Computed values

oxygen interstitial defect in amorphous In-Ga-Zn oxide of metal composition In:Ga:Zn = 10:1:1 (at a site where it rests at charge 0 as a peroxide ion, with O bonded to In at 2.17 Å, In at 2.21 Å, and O bonded to In at 2.16 Å, In at 2.24 Å) was studied in HISS (remark: a learned potential made the glass; not checked against measurements, and a related check on crystals missed; one site in one model; includes a lasting rearrangement of the glass), where its transition level ε(0/2-) measured down from the CBM equals 0.68 eV and its transition level ε(0/2-) measured from the VBM equals 2.26 eV. Ag_Si in the outermost plane of the mixed Si/Ti-terminated C54-TiSi2(131) surface (axes a < b < c) was studied in rev-vdW-DF2, where its perpendicular height of silver measured from the outermost atoms of the clean surface equals 0.55 angstrom, its Ag displacement from the ideal lattice site equals 0.55 angstrom, its nearest Ag–Si separation equals 2.75 angstrom, its nearest Ag–Ti separation equals 2.76 angstrom, its Ag Bader charge equals -0.52 e and its largest atomic displacement in the host lattice equals 0.11 angstrom. Within PBEsol on HSE06 geometries, a defect pair of a substitutional Sc impurity at the Hf site and a substitutional N impurity at the O site in monoclinic HfO2 (charge +1, spin 1/2, on the O site with 3 Hf at a mean 2.08 Å, about C1 symmetry, nucleus: Hf with 7 O at 2.03 to 2.25 Å, 3.09 Å from the atom with the most spin) (remark: the isotropic part lacks core polarization) is found to have a ¹⁷⁷Hf isotropic hyperfine parameter a_iso of 28.7 MHz and a ¹⁷⁷Hf anisotropic hyperfine parameter b (A∥ = a + 2b) of 2.97 MHz. Within transition-state theory on PBEsol, an adsorbed Au monomer at a type-B step (triangular microfacet) on Ti(0001) (remark: the same calculation in r2SCAN+rVV10 missed its lab check on barriers) is found to have an intralayer hop rate per path on the terrace, 25 °C of 6.1e+10 s⁻¹. Within r²SCAN+rVV10//rev-vdW-DF2, the reaction Mo(C6H6)2* + O* → Mo(C6H6)* + cyclo[CH(O)CHCHCHCHCH]* on Mo(110) precovered with 4.6 O per nm² (1.75 nm² cell) (remark: the same calculation in rev-vdW-DF2 missed its lab check on clean surfaces' barriers; the path may rise further; only an estimate, as no saddle converged) is found to have an activation barrier with respect to the separately adsorbed reactants of 1.14 eV. polar orthorhombic (Pca21) Hf0.5Zr0.5O2 with S on 1.56% of the anion sites (stress-free, one quasi-random Hf16Zr16O63S cell, lowest unconstrained path found for polarization reversal in 32 formula units) was studied in r²SCAN+rVV10 (remark: not checked against measurements), where its ferroelectric switching barrier equals 44.9 meV per formula unit. Within optB88-vdW//rev-vdW-DF2, Cu(Me-amd) adsorbed on Al-terminated θ-CuAl2(001) precovered with 2.2 Me-amd per nm² (1.83 nm² cell, Me-amd: N,N'-dimethylacetamidinate) (remark: the same calculation in rev-vdW-DF2 missed its lab check on clean surfaces; the surface itself rearranges; it may split as it lands; an adsorbed state may be short-lived; the layer has a lower arrangement that the search missed; the clean surface's cell may differ in width) is found to have an E_ads − E_ads(clean surface), positive if weaker of 0.09 eV. the reaction Rh(CH2CHCHCH2)(Cp)* → Rh(cyclo[CCHCHCHCH])(CH2CHCHCH2)* + H* on Rh(100) was studied in rev-vdW-DF2 (remark: this method missed its lab check; an adsorbate's ring lies on the surface, and has nearly left its metal; it probably has a faster way to split), where its reaction barrier measured from the adsorbed reactant equals 0.47 eV. Within r²SCAN+rVV10, initially bare 4H-SiC(11-20) after adsorption of 3.7 F per nm² (1.07 nm² cell) is found to have a mean Bader charge of added F bonded to 1 Si of -0.88 e and a mean F-Si bond distance for added F coordinated to 1 Si of 1.594 angstrom. A defect pair of a substitutional Mg impurity at the In site and a substitutional Ga impurity at the In site in c-In2O3 (charge 0, spin 1/2, on the In site with 6 O at a mean 2.18 Å and the In site with 6 O at a mean 2.19 Å, about C1 symmetry, nucleus: In with 6 O at 2.11 to 2.33 Å, 2.33 Å from the atom with the most spin) was studied in DD-PBE0 on HSE06 geometries (remark: a lower, rearranged state exists), where its ¹¹⁵In nuclear quadrupole coupling constant equals 193 MHz and its site spin magnetisation (Voronoi-cell integration) equals -0.005 electrons. oxygen interstitial close to the amorphous SiO2/amorphous InGaZnO4 interface (4.7 Å into the amorphous InGaZnO4 from interface 1, bonded to 1 Ga + 1 In + 1 O at charge +2, bonded to 2 Ga + 2 In at charge -2) was studied in r2SCAN (remark: one site in one model; shallow levels aren't counted; includes a wider rearrangement of the stack; the defect moves or rebonds away from this site; its depth differs with its charge), where its preferred charge state for a Fermi level at the valence band top of amorphous InGaZnO4 equals 2 e and its equilibrium charge state at EF = EC in a-InGaZnO4 equals -2 e. Within HSE06 on r²SCAN geometries, an O atom (bonded to 4 In; 2.84 Å from the defect) at an O vacancy holding one H (charge -1; as H on metal; the missing O was bonded to 3 In; nearest metals In at 1.7 Å, In at 1.9 Å, In at 2.2 Å, In at 3.3 Å and In at 3.7 Å) in amorphous In-Zn oxide (In:Zn = 2:1) (remark: such values missed their lab check; a learned potential made the glass; it may ionize in a larger cell; metals trap two of the electrons, and in HSE06 such forms are almost never as stable as charge +1) is found to have a NQCC C_Q for ¹⁷O of -1.87 MHz. Si–P rupture in SiF3–PH2 by HF2⁻ in aqueous medium (cluster model, Si:P) (3 further explicit waters, etchant at 1 mol/L, associative path) was studied in ωB97M-V/C-PCM//B3LYP-D4 (remark: this method missed its lab check; the change with temperature is unreliable; rough, as its top isn't a saddle), where its decadic logarithm of the Eyring–Polanyi rate per bond in s⁻¹ at 80 °C with etchant at 1 mol dm⁻³ equals 5.8. hydrogen interstitial defect in a-In-W-O, In/W = 14/1 (mean over sites) was studied in DD-PBE0 (remark: a learned potential made the glass; not checked against measurements; single trapped electrons weren't searched, and may be lower in hybrids; some of its traps are shallow in r2SCAN, and may ionise in a larger cell), where its transition level ε(+/-) measured down from the CBM equals -0.56 eV and its energy separation EC − ET for the +1/-1 transition, each charge state having made any downhill hop equals -0.57 eV. Within HSE06 on r²SCAN geometries, an O atom (bonded to 2 Ga and 1 Zn; to 2 Ga and 2 Zn without the defect; 2.76 Å from the defect) at an O vacancy holding two H (charge 0; as two H on metals; the missing O was bonded to 2 Ga and 2 Zn; nearest metals Ga at 2.2 Å, Ga at 2.4 Å, Zn at 2.5 Å, Zn at 2.6 Å and Ga at 3.6 Å) in amorphous Ga-Zn oxide (Ga:Zn = 2:1) (remark: such values missed their lab check; a learned potential made the glass) is found to have a NQCC C_Q for ¹⁷O of -3.65 MHz. Within PW6B95-D3(BJ)//ωB97X-D3(BJ), the product complex of the gas-phase ligand exchange Ga(CH3)3 + SiF4 → Ga(CH3)2F + SiF3CH3 (singlet) (remark: not checked against measurements) is found to have a ΔH_298 with respect to the isolated reactants of -38.5 kJ mol⁻¹.